| crystal | space group | case | functional | remark | result | measured |
|---|---|---|---|---|---|---|
| CuV5O12 | C2, monoclinic | - | r2SCAN+U | - | V/N 13.2 Å^3/atom | - |
| Na2SiTe4 | P21/c, monoclinic | - | HSEsol | - | calculated min. direct gap 1.67 eV; density 4.34 g/cm³; energy above the convex hull of competing phases 35 meV/atom | - |
| Ba3PdIn2 | C2/c, monoclinic | (130) face | DFT (r2SCAN) | - | γ_surf 0.48 J/m^2 | - |
| Ag2HgSiSeS3 | Cm, monoclinic | - | hybrid DFT (HSE06) | - | calculated VBM–CBM gap 1.35 eV | - |
| CaPt4Si2 | P42/mnm, tetragonal | (100) face | DFT (r2SCAN) | - | γ_surf 1.31 J/m^2 | - |
| ZnSnSbP | Cc, monoclinic | - | r2SCAN+rVV10 | - | bulk modulus 61 GPa | - |
| O3-type NaCrS2 | R-3m, rhombohedral | - | DFT (r2SCAN) | the magnetic order is undecided | maximum on-site magnetic moment 2.82 μB; saturation magnetisation μ_0M_s 0.49 T; energy by which FM order is favored over the best competing order 0.0 meV per magnetic atom | ordered moment 2.48 μB (for Cr, powder neutron diffraction) |
| NaSrBr3 | R-3, rhombohedral | - | r2SCAN+rVV10 | - | density 3.50 g/cm³; energy above the convex hull of competing phases 45 meV/atom; crystal binding energy relative to isolated atoms 3.63 eV/atom | - |
| CuAl3P2Se2 | P-4m2, tetragonal | - | r2SCAN+rVV10 | - | density 3.62 g/cm³; energy above the convex hull of competing phases 6 meV/atom; crystal binding energy relative to isolated atoms 4.21 eV/atom | - |
| Bi2TiO5 | Cmc21, orthorhombic | - | G0W0 with spin-orbit coupling | - | calculated VBM–CBM gap 3.86 eV | - |
| orthorhombic LaScO3 | Pnma, orthorhombic | - | DFT (r2SCAN) | - | density 5.78 g/cm³; energy above the convex hull of competing phases -62 meV/atom; crystal binding energy relative to isolated atoms 7.12 eV/atom | density 5.786 g/cm³ (perovskite, from unit-cell volume) |
| VW3 | Fm-3m, cubic | (110) face | DFT (r2SCAN) | - | vacuum work function 4.80 eV | - |